DFT results

1. MgZn3Te4 (space group I-42m): r2SCAN and r2SCAN+rVV10 highest polar longitudinal frequency 277 cm-1
2. tetragonal Ba2Ca2BiAsO (space group I4mm, No. 107): r2SCAN and r2SCAN+rVV10 highest polar longitudinal frequency 344 cm-1
3. monoclinic Ag3CuF6 (space group P21/c, No. 14): r2SCAN and HSE06 highest polar longitudinal frequency 484 cm-1
4. tetragonal Zn2TeSe (space group P-4m2, No. 115): r2SCAN and r2SCAN+rVV10 highest polar longitudinal frequency 229 cm-1
5. monoclinic CaSn(PO4)2 (space group C2/c, No. 15): DFT-r2SCAN highest polar longitudinal frequency 1226 cm-1
6. monoclinic BaMgCoF6 (space group C2/c, No. 15): r2SCAN+U and HSE06 highest polar longitudinal frequency 529 cm-1
7. CaBi2Se4 (space group R-3m): r2SCAN and r2SCAN+rVV10 highest polar longitudinal frequency 256 cm-1
8. monoclinic BaSnV2O8 (space group C2/m, No. 12): DFT-r2SCAN highest polar longitudinal frequency 993 cm-1
9. alpha-MnMoO4 (space group C2/m): r2SCAN+U and HSE06 highest polar longitudinal frequency 992 cm-1
10. orthorhombic LiFeSe4O10 (space group Pnc2, No. 30): r2SCAN+U and HSE06 highest polar longitudinal frequency 911 cm-1
11. La6MoO12 (space group R-3): DFT-r2SCAN highest polar longitudinal frequency 632 cm-1
12. monoclinic MgInF5 (space group C2/c, No. 15): DFT-r2SCAN highest polar longitudinal frequency 680 cm-1
13. GeO2 (space group I-4m2): DFT-r2SCAN highest polar longitudinal frequency 968 cm-1
14. monoclinic Sr4SeS3 (space group C2/m, No. 12): r2SCAN and r2SCAN+rVV10 highest polar longitudinal frequency 279 cm-1
15. hexagonal Ce3BeCrS7 (space group P63, No. 173): r2SCAN+U and PBEsol+U highest polar longitudinal frequency 534 cm-1
16. tetragonal Zn2GeSe4 (space group I-42m, No. 121): DFT-r2SCAN highest polar longitudinal frequency 291 cm-1
17. triclinic Ba3NbO6 (space group P1, No. 1): r2SCAN and HSE06 highest polar longitudinal frequency 746 cm-1
18. tetragonal TiSn2O4 (space group P42/mbc, No. 135): DFT-r2SCAN highest polar longitudinal frequency 645 cm-1
19. orthorhombic lithium iron nitride (space group Ibam, No. 72): r2SCAN and HSE06 highest polar longitudinal frequency 714 cm-1
20. rhombohedral CaLaPS (space group R3m, No. 160): r2SCAN and r2SCAN+rVV10 highest polar longitudinal frequency 324 cm-1
21. Al2MoF9 (space group P-3m1): r2SCAN+U and HSE06 highest polar longitudinal frequency 768 cm-1
22. AlPS4 (space group I-4): DFT-r2SCAN highest polar longitudinal frequency 580 cm-1
23. tetragonal Zr2Ni2InBi (space group I-42d, No. 122): DFT-r2SCAN highest polar longitudinal frequency 244 cm-1
24. triclinic vanadium oxydifluoride (space group P1, No. 1): r2SCAN+U and HSE06 highest polar longitudinal frequency 1010 cm-1
25. tetragonal hafnium tetrafluoride (space group P42/m, No. 84): DFT-r2SCAN highest polar longitudinal frequency 648 cm-1
26. triclinic Cs2Hg3Ge2S8 (space group P-1, No. 2): r2SCAN and r2SCAN+rVV10 highest polar longitudinal frequency 407 cm-1
27. Nd3MnAlS7 (space group P63): r2SCAN and HSE06 highest polar longitudinal frequency 496 cm-1
28. hexagonal Y3CuGeSe7 (space group P63, No. 173): DFT-r2SCAN highest polar longitudinal frequency 303 cm-1
29. monoclinic Sr3MgGe2O8 (space group C2/c, No. 15): DFT-r2SCAN highest polar longitudinal frequency 858 cm-1
30. monoclinic NH4GdP4O12 (space group C2/c, No. 15): r2SCAN and HSE06 highest polar longitudinal frequency 3381 cm-1
31. Ba2SiO4 (space group P21/m): DFT-r2SCAN highest polar longitudinal frequency 955 cm-1
32. tetragonal Sr3CaMn2O8 (space group P4mm, No. 99): r2SCAN+U and HSE06 highest polar longitudinal frequency 779 cm-1